Calculated properties

Q: What does r²SCAN give for Ge-doped monoclinic Hf₀.₅Zr₀.₅O₂ (P21/c) with 6.25% of cation sites substituted (epitaxial constraint: polar phase (111), biaxial strain +3%, orientation of lowest energy for this phase, 1 SQS, Hf₁₅Zr₁₅Ge₂O₆₄) (remark: not checked against measurements)?
A: The mean static permittivity (at fixed strain) is 20.5, the static permittivity normal to the film (at fixed strain, with its long axis at about 55° to the film's normal, its twofold axis at about 55° to the film's normal and the normal within its obtuse angle) is 20.1, the mean optical permittivity is 4.78, the lowest principal static permittivity (at fixed strain) is 16.6, the middle principal static permittivity (at fixed strain) is 21.0 and the highest principal static permittivity (at fixed strain) is 23.8.

Task: estimate the GGA-PBEsol result for t-phase HfO₂ (space group P42/nmc) (in-plane lattice fixed to the polar phase's (101) plane at +3% biaxial strain, most stable orientation of this phase) (remark: the same calculation in r2SCAN+rVV10 missed its lab check; the tetragonal cell is distorted, and is tetragonal only on average).
Answer: mean static permittivity (at fixed strain) 26.1, static permittivity normal to the film (at fixed strain, with its fourfold axis at about 45° to the film's normal) 23.9, lowest principal static permittivity (at fixed strain) 19.6, middle principal static permittivity (at fixed strain) 27.8 and highest principal static permittivity (at fixed strain) 31.0

Q: What does r2SCAN+rVV10 with PBEsol's Born charges and ε∞ give for a rutile cell of 8 TiO₂ formula units with 1 Ti replaced with Mg and 1 O atom removed (T = 0 K, single domain, strain fixed at the zero-stress geometry, most favorable configuration found, SG Cm, ideal rutile cell axes, a ≤ b) (remark: this method missed its lab check; undoped rutile TiO2 comes out much too soft)?
A: The mean static permittivity is 78.8, the static permittivity along a is 69.1, the static permittivity along b is 69.1 and the static permittivity along c is 98.2.

Q: What does r2SCAN+rVV10 give for t-phase (P42/nmc) Hf₀.₅Zr₀.₅O₂ with Y and Ga dopants on 3.12% and 3.12% of the cation sites and compensating vacancies on 1.56% of the O sublattice (0 GPa, Hf₁₅Zr₁₅YGaO₆₃ quasirandom supercell, single configuration) (remark: this method missed its lab check; the tetragonal cell is distorted, and is tetragonal only on average; linear only in small fields)?
A: The mean static permittivity (at fixed strain) is 41.9, the lowest principal static permittivity (at fixed strain) is 19.2, the middle principal static permittivity (at fixed strain) is 46.0 and the highest principal static permittivity (at fixed strain) is 60.6.

Q: What does HSE give for tetragonal P42/nmc ZrO₂ co-doped with La on 3.12% of cation sites and Cl on 1.56% of anion sites (0 GPa, Zr₃₁LaO₆₃Cl quasirandom supercell, single configuration) (remark: the same calculation in r2SCAN+rVV10 missed its lab check; the tetragonal cell is distorted, and is tetragonal only on average; functionals disagree widely)?
A: The mean static permittivity (at fixed strain) is 27.8, the lowest principal static permittivity (at fixed strain) is 18.3, the middle principal static permittivity (at fixed strain) is 32.1 and the highest principal static permittivity (at fixed strain) is 33.1.

Q: What does r²SCAN give for tetragonal (P42/nmc) Hf0.5Zr0.5O2 with Sm on 18.8% of the cation sites and compensating vacancies on 4.69% of the O sites (stress-free, one quasi-random Hf13Zr13Sm6O61 cell) (remark: the same calculation in r2SCAN+rVV10 missed its lab check; the tetragonal cell is distorted, and is tetragonal only on average; nearer to cubic than to tetragonal)?
A: The mean static permittivity (at fixed strain) is 32.6, the lowest principal static permittivity (at fixed strain) is 27.7, the middle principal static permittivity (at fixed strain) is 33.1 and the highest principal static permittivity (at fixed strain) is 37.1.

Q: What does LDA give for a rutile cell of 8 TiO₂ formula units with 2 Ti replaced with La and 1 O atom removed (lowest-energy configuration found, (001) film under 0% biaxial strain, space group P1, ideal rutile axes with a ≤ b, single domain, constant strain, 0 K) (remark: the same calculation in r2SCAN+rVV10 missed its lab check; the rutile cell is partly reconstructed; undoped rutile TiO2 comes out much too soft)?
A: The mean static permittivity is 22.9, the static permittivity normal to the film is 24.8, the static permittivity along a is 21.5, the static permittivity along b is 22.2 and the static permittivity along c is 24.9.

Q: What does r2SCAN+rVV10 give for Pca2_1 HfO₂:(Y,Si) with 12.5% Y and 6.25% Si on the cation sublattice and 3.12% charge-compensating V_O on the O sublattice (0 GPa, Hf₂₆Y₄Si₂O₆₂ quasirandom supercell, single configuration) (remark: the polar phase is strongly distorted)?
A: The mean static permittivity (at fixed strain) is 25.8, the static permittivity along the long axis a (at fixed strain) is 18.8, the static permittivity along b (at fixed strain) is 25.5 and the static permittivity along the polar axis c (at fixed strain) is 33.0.